First-principles data

formula; symmetry; functional; result
GaMoO2; P2/c, no. 13; r2SCAN+U; "closest Ga–O contact distance 2.05 angstrom; closest Mo–O contact distance 2.12 angstrom"
MnZr2Se4; C2/m, no. 12; DFT (r2SCAN); "closest Mn–Se contact distance 2.64 angstrom; closest Zr–Se contact distance 2.70 angstrom"
WP4O12; C2/m; r2SCAN+U; "closest P–O contact distance 1.44 angstrom; closest W–O contact distance 1.98 angstrom"
Dy5C2Br9; P21/c, no. 14; r2SCAN+rVV10; "distance between nearest carbon atoms 1.43 angstrom; closest Dy–C contact distance 2.20 angstrom; closest Dy–Br contact distance 2.71 angstrom"
(NO)(SO3Cl); P21/c, no. 14; r2SCAN+rVV10; "closest N–O contact distance 1.08 angstrom; closest S–O contact distance 1.44 angstrom; closest S–Cl contact distance 2.12 angstrom"
Ba8AsP3Br4; R-3m, no. 166; r2SCAN+rVV10; "closest Ba–P contact distance 3.18 angstrom; closest Ba–As contact distance 3.22 angstrom; closest Ba–Br contact distance 3.47 angstrom"
Li3Pd2Sb; I41/amd, no. 141; DFT (r2SCAN); "distance between nearest lithium atoms 2.68 angstrom; closest Li–Pd contact distance 2.68 angstrom; closest Pd–Sb contact distance 2.68 angstrom"
Sr6AuZn; I4/mmm; DFT (r2SCAN); "closest Sr–Au contact distance 3.34 angstrom; closest Sr–Zn contact distance 3.34 angstrom; distance between nearest strontium atoms 3.65 angstrom"
MgV6P4; P-6m2, no. 187; DFT (r2SCAN); "closest V–P contact distance 2.34 angstrom; closest Mg–P contact distance 2.81 angstrom"
Pb2ScPaS6; R3, no. 146; r2SCAN+rVV10; "closest Sc–S contact distance 2.55 angstrom; closest Pa–S contact distance 2.62 angstrom; closest Pb–S contact distance 2.96 angstrom"
TlUO3F; P21/m, no. 11; DFT (r2SCAN); "closest U–O contact distance 1.85 angstrom; closest U–F contact distance 2.43 angstrom; closest Tl–O contact distance 2.82 angstrom"
Pt12Zn3Ga; P4/mmm; DFT (r2SCAN); "distance between nearest platinum atoms 2.75 angstrom; closest Pt–Zn contact distance 2.75 angstrom; closest Pt–Ga contact distance 2.76 angstrom"